Simulation summary

crystal  space group  system  functional  remark  result
SrAu5  P6/mmm  (11-20) top surface, current in that plane and perpendicular to [0001], single crystal with fully diffuse surfaces  r2SCAN + a Boltzmann size-effect model  not checked against measurements; its bulk resistivity comes from a calculation that missed its lab check  ρ(295 K) of a square wire, w = h = 5 nm 59.0 micro-ohm cm; ρ(295 K) of a square wire, w = h = 10 nm 41.0 micro-ohm cm; ρ(295 K) of a square wire, w = h = 20 nm 31.6 micro-ohm cm
AlB2 (aluminium diboride)  P6/mmm  (0001) top surface, current in that plane and perpendicular to [11-20], single crystal with fully diffuse surfaces  r2SCAN + a Boltzmann size-effect model  not checked against measurements; its bulk resistivity comes from a calculation that missed its lab check  ρ(295 K) of a square wire, w = h = 5 nm 26.7 micro-ohm cm; ρ(295 K) of a square wire, w = h = 10 nm 15.6 micro-ohm cm; ρ(295 K) of a square wire, w = h = 20 nm 9.84 micro-ohm cm
titanium tin carbide MAX phase  P63/mmc  (0001) top surface, current along [11-20], single crystal with fully diffuse surfaces  r2SCAN + a Boltzmann size-effect model  not checked against measurements; its bulk resistivity comes from a calculation that missed its lab check  ρ(295 K) of a square wire, w = h = 5 nm 26.3 micro-ohm cm; ρ(295 K) of a square wire, w = h = 10 nm 18.5 micro-ohm cm; ρ(295 K) of a square wire, w = h = 20 nm 14.6 micro-ohm cm
D8m pentatungsten trisilicide  -  averaged over orientations, single crystal with fully diffuse surfaces  RPBE + a Boltzmann size-effect model  not checked against measurements; its bulk resistivity comes from a calculation that missed its lab check  ρ(295 K) of a square wire, w = h = 5 nm 87.2 micro-ohm cm; ρ(295 K) of a square wire, w = h = 10 nm 71.1 micro-ohm cm; ρ(295 K) of a square wire, w = h = 20 nm 63.4 micro-ohm cm; ρ(295 K) of a square wire, w = h = 50 nm 59.1 micro-ohm cm
Ta3B2  P4/mbm  (100) top surface, current along [001], single crystal with fully diffuse surfaces  r2SCAN + a Boltzmann size-effect model  not checked against measurements; its bulk resistivity comes from a calculation that missed its lab check  ρ(295 K) of a square wire, w = h = 5 nm 27.8 micro-ohm cm; ρ(295 K) of a square wire, w = h = 10 nm 17.4 micro-ohm cm; ρ(295 K) of a square wire, w = h = 20 nm 11.9 micro-ohm cm
Ta3Be2  P4/mbm  averaged over orientations, single crystal with fully diffuse surfaces  RPBE + a Boltzmann size-effect model  not checked against measurements; its bulk resistivity comes from a calculation that missed its lab check; the phonons aren't converged  ρ(295 K) of a square wire, w = h = 5 nm 54.2 micro-ohm cm; ρ(295 K) of a square wire, w = h = 10 nm 43.8 micro-ohm cm; ρ(295 K) of a square wire, w = h = 20 nm 38.8 micro-ohm cm; ρ(295 K) of a square wire, w = h = 50 nm 36.0 micro-ohm cm
Mg2Cu  Fddd  (110) top surface, current along [1-10], single crystal with fully diffuse surfaces, with a the shortest axis and c the longest  r2SCAN + a Boltzmann size-effect model  not checked against measurements; its bulk resistivity comes from a calculation that missed its lab check  ρ(295 K) of a square wire, w = h = 5 nm 29.9 micro-ohm cm; ρ(295 K) of a square wire, w = h = 10 nm 18.5 micro-ohm cm; ρ(295 K) of a square wire, w = h = 20 nm 12.5 micro-ohm cm
NiSi  Pmmn  averaged over orientations, single crystal with fully diffuse surfaces, with the a axis shorter than b  PBEsol + a Boltzmann size-effect model  not checked against measurements; its bulk resistivity comes from a calculation that missed its lab check  ρ(295 K) of a square wire, w = h = 5 nm 36.2 micro-ohm cm; ρ(295 K) of a square wire, w = h = 10 nm 22.9 micro-ohm cm; ρ(295 K) of a square wire, w = h = 20 nm 16.1 micro-ohm cm; ρ(295 K) of a square wire, w = h = 50 nm 12.0 micro-ohm cm
MgAg2Zn  Fm-3m  averaged over orientations, single crystal with fully diffuse surfaces  PBEsol + a Boltzmann size-effect model  not checked against measurements; its bulk resistivity comes from a calculation that missed its lab check  ρ(295 K) of a square wire, w = h = 5 nm 21.5 micro-ohm cm; ρ(295 K) of a square wire, w = h = 10 nm 13.1 micro-ohm cm; ρ(295 K) of a square wire, w = h = 20 nm 8.82 micro-ohm cm; ρ(295 K) of a square wire, w = h = 50 nm 6.24 micro-ohm cm
Zr4Al3  P6/mmm  (11-20) top surface, current along [0001], single crystal with fully diffuse surfaces  r2SCAN + a Boltzmann size-effect model  not checked against measurements; its bulk resistivity comes from a calculation that missed its lab check  ρ(295 K) of a square wire, w = h = 5 nm 20.8 micro-ohm cm; ρ(295 K) of a square wire, w = h = 10 nm 18.0 micro-ohm cm; ρ(295 K) of a square wire, w = h = 20 nm 16.4 micro-ohm cm
Al2NiSc  Cmcm  (001) top surface, current along [100], single crystal with fully diffuse surfaces  r2SCAN + a Boltzmann size-effect model  not checked against measurements; its bulk resistivity comes from a calculation that missed its lab check  ρ(295 K) of a square wire, w = h = 5 nm 26.7 micro-ohm cm; ρ(295 K) of a square wire, w = h = 10 nm 18.9 micro-ohm cm; ρ(295 K) of a square wire, w = h = 20 nm 14.9 micro-ohm cm
beta-tungsten monoboride  -  (110) top surface, current in that plane and perpendicular to [001], single crystal with fully diffuse surfaces  r2SCAN + a Boltzmann size-effect model  not checked against measurements; its bulk resistivity comes from a calculation that missed its lab check  ρ(295 K) of a square wire, w = h = 5 nm 29.8 micro-ohm cm; ρ(295 K) of a square wire, w = h = 10 nm 21.1 micro-ohm cm; ρ(295 K) of a square wire, w = h = 20 nm 16.8 micro-ohm cm
B2 PdCu  Pm-3m  (110) top surface, current in that plane and perpendicular to [001], single crystal with fully diffuse surfaces  r2SCAN + a Boltzmann size-effect model  not checked against measurements; its bulk resistivity comes from a calculation that missed its lab check  ρ(295 K) of a square wire, w = h = 5 nm 26.1 micro-ohm cm; ρ(295 K) of a square wire, w = h = 10 nm 14.9 micro-ohm cm; ρ(295 K) of a square wire, w = h = 20 nm 9.20 micro-ohm cm
Ru2Si  Pnma  averaged over orientations, single crystal with fully diffuse surfaces  RPBE + a Boltzmann size-effect model  not checked against measurements; its bulk resistivity comes from a calculation that missed its lab check  ρ(295 K) of a square wire, w = h = 5 nm 73.7 micro-ohm cm; ρ(295 K) of a square wire, w = h = 10 nm 59.7 micro-ohm cm; ρ(295 K) of a square wire, w = h = 20 nm 52.9 micro-ohm cm; ρ(295 K) of a square wire, w = h = 50 nm 49.0 micro-ohm cm
D022 vanadium trialuminide  -  averaged over orientations, single crystal with fully diffuse surfaces, D022 structure  PBEsol + a Boltzmann size-effect model  not checked against measurements; its bulk resistivity comes from a calculation that missed its lab check  ρ(295 K) of a square wire, w = h = 5 nm 187 micro-ohm cm; ρ(295 K) of a square wire, w = h = 10 nm 113 micro-ohm cm; ρ(295 K) of a square wire, w = h = 20 nm 73.9 micro-ohm cm; ρ(295 K) of a square wire, w = h = 50 nm 48.9 micro-ohm cm
Pd2Be  I4/mmm  (111) top surface, current along [1-10], single crystal with fully diffuse surfaces  r2SCAN + a Boltzmann size-effect model  not checked against measurements; its bulk resistivity comes from a calculation that missed its lab check  ρ(295 K) of a square wire, w = h = 5 nm 21.5 micro-ohm cm; ρ(295 K) of a square wire, w = h = 10 nm 12.3 micro-ohm cm; ρ(295 K) of a square wire, w = h = 20 nm 7.58 micro-ohm cm
Ru2B3  P63/mmc  (0001) top surface, current along [11-20], single crystal with fully diffuse surfaces  r2SCAN + a Boltzmann size-effect model  not checked against measurements; its bulk resistivity comes from a calculation that missed its lab check  ρ(295 K) of a square wire, w = h = 5 nm 18.0 micro-ohm cm; ρ(295 K) of a square wire, w = h = 10 nm 11.4 micro-ohm cm; ρ(295 K) of a square wire, w = h = 20 nm 7.99 micro-ohm cm
Li2PtIn  F-43m  (111) top surface, current along [10-1], single crystal with fully diffuse surfaces  r2SCAN + a Boltzmann size-effect model  not checked against measurements; its bulk resistivity comes from a calculation that missed its lab check  ρ(295 K) of a square wire, w = h = 5 nm 27.4 micro-ohm cm; ρ(295 K) of a square wire, w = h = 10 nm 17.9 micro-ohm cm; ρ(295 K) of a square wire, w = h = 20 nm 13.2 micro-ohm cm
ScNi2Si2  I4/mmm  (110) top surface, current in that plane and perpendicular to [1-10], single crystal with fully diffuse surfaces  r2SCAN + a Boltzmann size-effect model  not checked against measurements; its bulk resistivity comes from a calculation that missed its lab check  ρ(295 K) of a square wire, w = h = 5 nm 21.5 micro-ohm cm; ρ(295 K) of a square wire, w = h = 10 nm 16.2 micro-ohm cm; ρ(295 K) of a square wire, w = h = 20 nm 13.5 micro-ohm cm
cubic Laves phase Al2Sc  -  averaged over orientations, single crystal with fully diffuse surfaces  RPBE + a Boltzmann size-effect model  not checked against measurements; its bulk resistivity comes from a calculation that missed its lab check  ρ(295 K) of a square wire, w = h = 5 nm 47.2 micro-ohm cm; ρ(295 K) of a square wire, w = h = 10 nm 32.8 micro-ohm cm; ρ(295 K) of a square wire, w = h = 20 nm 25.6 micro-ohm cm; ρ(295 K) of a square wire, w = h = 50 nm 21.5 micro-ohm cm
cubic titanium(IV) carbide  -  averaged over orientations, single crystal with fully diffuse surfaces  RPBE + a Boltzmann size-effect model  not checked against measurements; its bulk resistivity comes from a calculation that missed its lab check  ρ(295 K) of a square wire, w = h = 5 nm 61.1 micro-ohm cm; ρ(295 K) of a square wire, w = h = 10 nm 37.5 micro-ohm cm; ρ(295 K) of a square wire, w = h = 20 nm 25.4 micro-ohm cm; ρ(295 K) of a square wire, w = h = 50 nm 18.1 micro-ohm cm
ScRu2  P63/mmc  averaged over orientations, single crystal with fully diffuse surfaces  RPBE + a Boltzmann size-effect model  not checked against measurements; its bulk resistivity comes from a calculation that missed its lab check  ρ(295 K) of a square wire, w = h = 5 nm 94.2 micro-ohm cm; ρ(295 K) of a square wire, w = h = 10 nm 81.7 micro-ohm cm; ρ(295 K) of a square wire, w = h = 20 nm 75.8 micro-ohm cm; ρ(295 K) of a square wire, w = h = 50 nm 72.4 micro-ohm cm
FeSi-type cobalt monosilicide  -  (001) top surface, current in that plane and perpendicular to [100], single crystal with fully diffuse surfaces  r2SCAN + a Boltzmann size-effect model  not checked against measurements; its bulk resistivity comes from a calculation that missed its lab check; leaves out conduction by topological surface states  ρ(295 K) of a square wire, w = h = 5 nm 361 micro-ohm cm; ρ(295 K) of a square wire, w = h = 10 nm 234 micro-ohm cm; ρ(295 K) of a square wire, w = h = 20 nm 160 micro-ohm cm
ScCu2Si2  I4/mmm  (100) top surface, current along [010], single crystal with fully diffuse surfaces  r2SCAN + a Boltzmann size-effect model  not checked against measurements; its bulk resistivity comes from a calculation that missed its lab check  ρ(295 K) of a square wire, w = h = 5 nm 47.8 micro-ohm cm; ρ(295 K) of a square wire, w = h = 10 nm 28.6 micro-ohm cm; ρ(295 K) of a square wire, w = h = 20 nm 18.6 micro-ohm cm
B2 ScCu  -  (110) top surface, current along [001], single crystal with fully diffuse surfaces  r2SCAN + a Boltzmann size-effect model  not checked against measurements; its bulk resistivity comes from a calculation that missed its lab check  ρ(295 K) of a square wire, w = h = 5 nm 33.0 micro-ohm cm; ρ(295 K) of a square wire, w = h = 10 nm 27.9 micro-ohm cm; ρ(295 K) of a square wire, w = h = 20 nm 25.2 micro-ohm cm
NiB (nickel monoboride)  Cmcm  (100) top surface, current along [001], single crystal with fully diffuse surfaces  r2SCAN + a Boltzmann size-effect model  not checked against measurements; its bulk resistivity comes from a calculation that missed its lab check  ρ(295 K) of a square wire, w = h = 5 nm 27.9 micro-ohm cm; ρ(295 K) of a square wire, w = h = 10 nm 17.7 micro-ohm cm; ρ(295 K) of a square wire, w = h = 20 nm 12.6 micro-ohm cm
LaNi2Si  R-3m  averaged over orientations, single crystal with fully diffuse surfaces  r2SCAN + spin-orbit coupling + a Boltzmann size-effect model  not checked against measurements; its bulk resistivity comes from a calculation that missed its lab check  ρ(295 K) of a square wire, w = h = 5 nm 56.2 micro-ohm cm; ρ(295 K) of a square wire, w = h = 10 nm 39.5 micro-ohm cm; ρ(295 K) of a square wire, w = h = 20 nm 31.2 micro-ohm cm; ρ(295 K) of a square wire, w = h = 50 nm 26.4 micro-ohm cm
D022 TaPd3  -  averaged over orientations, single crystal with fully diffuse surfaces  PBEsol + a Boltzmann size-effect model  not checked against measurements; its bulk resistivity comes from a calculation that missed its lab check  ρ(295 K) of a square wire, w = h = 5 nm 39.8 micro-ohm cm; ρ(295 K) of a square wire, w = h = 10 nm 24.7 micro-ohm cm; ρ(295 K) of a square wire, w = h = 20 nm 16.9 micro-ohm cm; ρ(295 K) of a square wire, w = h = 50 nm 12.4 micro-ohm cm
Hf2Si (dihafnium silicide)  I4/mcm  (101) top surface, current along [11-1], single crystal with fully diffuse surfaces  r2SCAN + a Boltzmann size-effect model  not checked against measurements; its bulk resistivity comes from a calculation that missed its lab check  ρ(295 K) of a square wire, w = h = 5 nm 92.2 micro-ohm cm; ρ(295 K) of a square wire, w = h = 10 nm 60.5 micro-ohm cm; ρ(295 K) of a square wire, w = h = 20 nm 44.2 micro-ohm cm
cubic rhodium monosilicide  P213  (110) top surface, current along [001], single crystal with fully diffuse surfaces  r2SCAN + a Boltzmann size-effect model  not checked against measurements; its bulk resistivity comes from a calculation that missed its lab check; leaves out conduction by topological surface states  ρ(295 K) of a square wire, w = h = 5 nm 219 micro-ohm cm; ρ(295 K) of a square wire, w = h = 10 nm 148 micro-ohm cm; ρ(295 K) of a square wire, w = h = 20 nm 108 micro-ohm cm
YIr2Si2  I4/mmm  (101) top surface, current along [010], single crystal with fully diffuse surfaces  r2SCAN + a Boltzmann size-effect model  not checked against measurements; its bulk resistivity comes from a calculation that missed its lab check  ρ(295 K) of a square wire, w = h = 5 nm 74.7 micro-ohm cm; ρ(295 K) of a square wire, w = h = 10 nm 50.0 micro-ohm cm; ρ(295 K) of a square wire, w = h = 20 nm 37.1 micro-ohm cm
L12 Pt3Ag  Pm-3m  (111) top surface, current along [10-1], single crystal with fully diffuse surfaces  r2SCAN + a Boltzmann size-effect model  not checked against measurements; its bulk resistivity comes from a calculation that missed its lab check  ρ(295 K) of a square wire, w = h = 5 nm 20.2 micro-ohm cm; ρ(295 K) of a square wire, w = h = 10 nm 15.2 micro-ohm cm; ρ(295 K) of a square wire, w = h = 20 nm 12.4 micro-ohm cm